## tetragonal ordered Hf0.5Ti0.5O2 in I-4m2, +2.25% shear strain between [110] and [001]
GW (G₀W₀@PBE) results
remark: doubtful: the cells may differ in a second way, such as a distortion that only some of them made, so their differences needn't come from the stated change
computed smallest valence-to-conduction band gap at the same k-point: 4.604 eV

## 4H-zinc(II) sulfide, started as P63mc (form 2)
GLLB-SC results
computed smallest valence-to-conduction band gap at the same k-point: 3.802 eV
lab value: band gap 3.85 eV (4H)

## tetragonal ordered Rb0.25Cs0.75Br0.25I0.25Cl0.5 in P4/mmm
HSE06@PBE results
computed smallest valence-to-conduction band gap at the same k-point: 5.170 eV

## trigonal ordered Cd0.5Zn0.5S0.75Se0.25 in P3m1
DFT-PBEsol results
computed smallest valence-to-conduction band gap at the same k-point: 0.656 eV

## CdBi2Sb2Te7 in P3m1
HSE06@PBE results
computed smallest valence-to-conduction band gap at the same k-point: 0.444 eV

## GaBP2 in P3m1
DFT (LDA) results
computed smallest valence-to-conduction band gap at the same k-point: 1.044 eV

## orthorhombic ordered BaZr0.5Ti0.5O3 in Pmm2
DFT-HSE06 results
computed smallest valence-to-conduction band gap at the same k-point: 4.227 eV

## rhombohedral ordered Hg0.5Zn0.5Se0.5Te0.5 in R3m, -2% uniaxial strain along [0001]
PBE0 results
computed smallest valence-to-conduction band gap at the same k-point: 1.086 eV